Computed values

crystal & symmetry & system & method & remark & result \\
\hline
diamond cubic Si & Fd-3m & Sb on Si's site next to interstitial Si, charge 0, spin 1/2, about Cs symmetry, nucleus: Si with 4 Si at 2.30 to 2.36 Å, 3.69 Å from the atom with the most spin, mean of 2 alike & PBEsol on HSE06 geometries & the isotropic part lacks core polarization & isotropic ²⁹Si hyperfine parameter A$_{iso}$ -34.5 MHz; A$_{dip}$(²⁹Si) (A∥ = A$_{iso}$ + 2A_dip) -1.82 MHz \\
copper–arsenic neutral-atom pair in isolation & - & lowest-energy electronic solution found, classical scattering integral over the repulsive part of the pair potential, energy as E$_{CM}$ & scalar-relativistic LDA & not checked against measurements & σ$_{MT}$(E = 100 eV) 3.56 Å²; σ$_{MT}$(E = 300 eV) 2.30 Å²; σ$_{MT}$(E = 1000 eV) 1.27 Å²; σ$_{MT}$(E = 3000 eV) 0.644 Å² \\
clean ruthenium (0001) surface & - & inhibitor layer of acetic acid (bound by AcOH → C2H3O2* + ½ H2), A = 1.57 nm², θ = 0.6 molecules nm⁻² & r²SCAN+rVV10 & - & mean interatomic distance of the O-Ru bonds to the surface 2.09 angstrom; mean fragment charge (Bader) for the largest adsorbed piece of a molecule -0.59 e; supercell dipole moment change from the uninhibited surface, positive when the positive end points to the vacuum 0.36 e Å \\
methylated a-SiO$_{2}$ slab modeling SiOCH, bearing 2.8 Si-CH$_{3}$ groups and 1.4 OH groups per nm² & - & reaction OH* + HexSH → C6H13S* + H2O (HexSH = hexanethiol), supercell area of 1.45 nm² & rev-vdW-DF2//r²SCAN+rVV10 & r2SCAN+rVV10 missed its lab check on barriers; one patch of a glass that a learned potential made; the slab may have a lower form & activation barrier from the adsorbed state 1.63 eV; transition-state energy relative to the separated reactants 0.82 eV \\
gas-phase reaction ReO3(OEt) → ReO3 + OEt & - & - & a collision-limit estimate on ωB97M-V//PBE0-D3(BJ) & not checked against measurements & upper limit of log10 k∞ (k∞ in s⁻¹) at 200 °C -23.5; upper limit of log10 k∞ (k∞ in s⁻¹) at 300 °C -16.0; upper limit of log10 k∞ (k∞ in s⁻¹) at 400 °C -10.7 \\
dissociation of adsorbed BH$_{2}$Cl into adsorbed BHCl and H on Ni(111) & - & - & rev-vdW-DF2 & - & d(B–H) at the transition state for the bond being cleaved 1.64 angstrom; magnitude of the imaginary frequency at the transition state in the rigid-slab approximation 536 cm-1; Q$_{ads}$^TS (Bader, net) -0.23 e; ΔZPE‡ (forward) -0.11 eV \\
Hf$_{0.75}$Zr$_{0.25}$O$_{2}$ in the polar orthorhombic phase (space group Pca2_1, No. 29) with uncompensated V_O on 4.69% of O sites & - & zero pressure, single Hf$_{24}$Zr$_{8}$O$_{61}$ SQS realization, lowest switching path found with all atoms free to move independently, 32 f.u. & r²SCAN+rVV10 & the saddle is unconfirmed & transition-state cell volume normalised by the number of cation sites 32.79 Å³; calculated E$_{gap}$ (at the transition state) 1.35 eV \\
bare Cu(111) & - & reaction Ru(dmbd)(CO)3 → Ru(dmbd)(CO)2* + CO* (Ru(dmbd)(CO)3 = tricarbonyl(2,3-dimethylbutadiene)ruthenium) at a full inhibitor layer of 3-hexyne (bound by hexyne → C6H9* + ½ H2; 2.7 per nm²), less one molecule per cell,, 1.48 nm² cell & rev-vdW-DF2//r²SCAN+rVV10 & not checked against measurements; the inhibitors move aside, over an unknown barrier; the top may be a constrained point on the way into the layer & transition-state energy relative to the separated reactants 0.52 eV \\
gas-phase reaction Al(CH2CHCH2)(N(CH3)2)2 → Al(N(CH3)2)2 + CH2CHCH2 & - & - & rev-vdW-DF2//PBE0-D3(BJ) & not checked against measurements & ΔH$_{r}$(T = 298 K) 257.9 kJ mol⁻¹ \\
InGaZnO$_{4}$ (amorphous, low density, 4.75 g/cm³) & - & In atom (with a share of the trapped electrons; neighbours O at 2.19 and 2.44 Å; nearest metal Zn at 3.35 Å; 2.91 Å from the defect) at an O vacancy holding one H (charge -1; as H on metal; the missing O was bonded to 3 In; nearest metals In at 2.0 Å, In at 2.6 Å, In at 2.9 Å, Zn at 3.1 Å and In at 3.6 Å) & LAK on r²SCAN geometries & such values missed their lab check, which had only other elements; a learned potential made the glass; metals trap two of the electrons, and in HSE06 such forms are almost never as stable as charge +1 & ¹¹⁵In quadrupolar coupling constant C_Q -288 MHz; quadrupole asymmetry parameter η 0.76 \\
an isolated pair of neutral Ar and Mo atoms & - & lowest electronic state found, positive if the Mo end is positive & scalar-relativistic r²SCAN & - & electric dipole moment μ(r = 0.6 Å) 2.96 D; electric dipole moment μ(r = 0.7 Å) 3.98 D; electric dipole moment μ(r = 0.8 Å) 2.59 D; electric dipole moment μ(r = 0.9 Å) 1.96 D; electric dipole moment μ(r = 1 Å) 1.28 D; electric dipole moment μ(r = 1.1 Å) 0.45 D \\
polar orthorhombic (Pca21) HfO2 & - & (001) film at +2% biaxial strain, single domain, axis 1 the long one and 3 along the polarization as counted from fluorite & DFT-PBEsol & not checked against measurements & piezoelectric coefficient e$_{33}$ -1.98 C/m²; piezoelectric coefficient e$_{31}$ -2.78 C/m²; piezoelectric coefficient e$_{32}$ -1.72 C/m²; piezoelectric coefficient e$_{15}$ -0.56 C/m²; piezoelectric coefficient e$_{24}$ 0.50 C/m² \\
zinc blende GaP & - & interstitial phosphorus, charge 0, spin 1/2, about Cs symmetry, nucleus: Ga with 4 P at 2.33 to 2.41 Å, 2.78 Å from the atom with the most spin, mean of 2 alike & DFT-HSE06 & the isotropic part lacks core polarization & principal value of A(⁶⁹Ga) closest to zero 6.86 MHz; ⁶⁹Ga A-tensor eigenvalue of intermediate magnitude 13.1 MHz; largest-magnitude principal value of the ⁶⁹Ga hyperfine tensor 18.5 MHz \\
brookite TiO2 with 2 Sr for Ti and 2 O vacancies in 8 formula units & - & lowest arrangement found, stress-free & HSE06 on r²SCAN+rVV10 geometries & the same calculation in r2SCAN+rVV10 missed its lab check; the rutile cell is probably only metastable; the rutile cell is partly reconstructed; functionals give different forms of the rutile cell; the brookite cell is probably only metastable; the brookite cell is partly reconstructed; these methods wrongly put other TiO2 phases below rutile; the brookite cell's phonons weren't tested & relative energy (rutile = 0) -133.5 meV per formula unit \\
clean α-Al$_{2}$O$_{3}$(0001) surface & - & ordered monolayer of the phosphonic acid C6H7O3P (R-PO(OH)2 → RPO3H* + H*, R = phenyl, H* on a surface anion), areal density 3.41 nm⁻², 2-molecule supercell & optB88-vdW on rev-vdW-DF2 geometries & not checked against measurements; protons moved, so the layer isn't quite the equation's product; includes a rearrangement of the surface & grafting energy per molecule from the vapour onto the ungrafted surface (favourable when negative) -4.23 eV \\
AlN with 50% cation-site Sc doping in the layered-hexagonal (h-BN-type) phase, layers held planar & - & lattice-matched in plane to wurtzite (0001), biaxially strained by +1%, one SQS supercell (Al$_{24}$Sc$_{24}$N$_{48}$) & r²SCAN+rVV10 & - & mean q$_{B}$(Al) 2.51 e; mean q$_{B}$(Sc) 1.87 e; mean q$_{B}$(N) -2.19 e \\